DFT results

Calculations on MgZnTeS (R3m) with r2SCAN+rVV10 yield a density of 4.06 g/cc, a formation energy with respect to competing phases of 80 meV/atom and a cohesive energy E<sub>c</sub> of 3.31 eV atom⁻¹. With r2SCAN+U+rVV10, we obtain for Ni(OH)F (R3m, rhombohedral) a density of 4.08 g/cc and a formation energy with respect to competing phases of 17 meV/atom. With r2SCAN+rVV10, we obtain for Al<sub>2</sub>Te<sub>2</sub>Se (Imm2, orthorhombic) a density of 4.32 g/cc, a formation energy with respect to competing phases of 23 meV/atom and a cohesive energy E<sub>c</sub> of 3.70 eV atom⁻¹. With r2SCAN+rVV10, we obtain for BaPbSi2O6 (P21) a density of 5.36 g/cc, a formation energy with respect to competing phases of 37 meV/atom and a cohesive energy E<sub>c</sub> of 6.03 eV atom⁻¹. Calculations on NbTeSe (R3m, rhombohedral) with r2SCAN+D4 yield a density of 6.59 g/cc, a formation energy with respect to competing phases of 13 meV/atom and a total DOS at the Fermi energy of 0.39 per eV per atom. Calculations on Ti<sub>6</sub>IrZn (Pm-3, cubic) with r2SCAN yield a density of 7.11 g/cc, a formation energy with respect to competing phases of 16 meV/atom, a cohesive energy E<sub>c</sub> of 4.95 eV atom⁻¹ and a total DOS at the Fermi energy of 0.75 per eV per atom. Calculations on FeSi2 (Cmce) (no spin) with r2SCAN+rVV10 yield a density of 5.10 g/cc and a cohesive energy E<sub>c</sub> of 5.16 eV atom⁻¹. Experiment gives FeSi2 (β, Cmce) a density of 4.93 g/cm³ (300 K). With r2SCAN, we obtain for ReSbO6 (P21/m) a density of 6.82 g/cc, a formation energy with respect to competing phases of 40 meV/atom and a cohesive energy E<sub>c</sub> of 4.89 eV atom⁻¹. Calculations on Tm<sub>3</sub>Co<sub>2</sub>Si<sub>7</sub> (Cmmm, orthorhombic) with r2SCAN yield a density of 7.15 g/cc, a formation energy with respect to competing phases of 40 meV/atom and a total DOS at the Fermi energy of 0.46 per eV per atom. Calculations on Ba<sub>8</sub>Sr<sub>2</sub>Au<sub>3</sub>IrO<sub>16</sub> (Pmm2, orthorhombic) with r2SCAN yield a density of 7.50 g/cc, a formation energy with respect to competing phases of 107 meV/atom and a cohesive energy E<sub>c</sub> of 4.86 eV atom⁻¹. Calculations on BaNi<sub>4</sub>O<sub>8</sub> (R-3m, rhombohedral) with r2SCAN+U yield a density of 4.68 g/cc and a formation energy with respect to competing phases of 48 meV/atom. Calculations on Re2Al (I4/mmm) with PBEsol yield a density of 15.68 g/cc, a formation energy with respect to competing phases of -51 meV/atom and a total DOS at the Fermi energy of 0.46 per eV per atom. With r2SCAN+U, we obtain for Fe5Cr(PO4)6 (R3) a density of 3.52 g/cc and a formation energy with respect to competing phases of 38 meV/atom. With r2SCAN+rVV10, we obtain for tetradymite (Bi<sub>2</sub>Te<sub>2</sub>S) (R-3m, rhombohedral) a density of 7.34 g/cc, a formation energy with respect to competing phases of -8 meV/atom and a cohesive energy E<sub>c</sub> of 2.98 eV atom⁻¹. In the lab, it shows a density of 7550 kg/m³ (tetradymite). With r2SCAN, we obtain for Y<sub>4</sub>CN (Imma, orthorhombic) a density of 4.83 g/cc, a formation energy with respect to competing phases of 40 meV/atom, a cohesive energy E<sub>c</sub> of 5.64 eV atom⁻¹ and a total DOS at the Fermi energy of 0.58 per eV per atom. Calculations on CaAl2Ge2 (P-3m1) with r2SCAN yield a density of 3.69 g/cc, a formation energy with respect to competing phases of -118 meV/atom, a cohesive energy E<sub>c</sub> of 3.89 eV atom⁻¹ and a total DOS at the Fermi energy of 0.05 per eV per atom. Calculations on Gd3Ni2Ga9 (Immm) with r2SCAN yield a density of 8.20 g/cc, a formation energy with respect to competing phases of 34 meV/atom, a cohesive energy E<sub>c</sub> of 3.95 eV atom⁻¹ and a total DOS at the Fermi energy of 0.31 per eV per atom. Calculations on CaIr<sub>2</sub>Ga<sub>2</sub> (P4/nmm, tetragonal) with r2SCAN yield a density of 10.32 g/cc, a formation energy with respect to competing phases of -29 meV/atom, a cohesive energy E<sub>c</sub> of 5.05 eV atom⁻¹ and a total DOS at the Fermi energy of 0.32 per eV per atom. Calculations on AuCd<sub>3</sub> (P-3c1, trigonal) with r2SCAN+rVV10 yield a density of 10.89 g/cc, a cohesive energy E<sub>c</sub> of 2.11 eV atom⁻¹ and a total DOS at the Fermi energy of 0.218 per eV per atom. Measurements on AuCd3 (Cu3P type, P63cm) find a density of 10.88 g/cm³ (X-ray density, X-ray diffraction). With r2SCAN, we obtain for CaBiCrO<sub>5</sub> (Pbca, orthorhombic) a density of 5.42 g/cc, a formation energy with respect to competing phases of 18 meV/atom and a cohesive energy E<sub>c</sub> of 4.94 eV atom⁻¹. Calculations on Ag2ZnSnTe4 (I-4) with r2SCAN+rVV10 yield a density of 5.98 g/cc, a formation energy with respect to competing phases of 18 meV/atom and a cohesive energy E<sub>c</sub> of 2.92 eV atom⁻¹. With r2SCAN+rVV10, we obtain for Pd<sub>5</sub>Se<sub>8</sub> (F-43m, cubic) a density of 6.84 g/cc, a formation energy with respect to competing phases of 49 meV/atom, a cohesive energy E<sub>c</sub> of 3.66 eV atom⁻¹ and a total DOS at the Fermi energy of 0.33 per eV per atom. With r2SCAN+rVV10, we obtain for Pb2SeS (R-3m) a density of 7.91 g/cc, a formation energy with respect to competing phases of 4 meV/atom and a cohesive energy E<sub>c</sub> of 3.66 eV atom⁻¹. With r2SCAN, we obtain for In<sub>12</sub>Sb(PF<sub>6</sub>)<sub>11</sub>F<sub>6</sub> (P-3m1, trigonal) a density of 3.65 g/cc, a formation energy with respect to competing phases of 56 meV/atom and a cohesive energy E<sub>c</sub> of 3.98 eV atom⁻¹.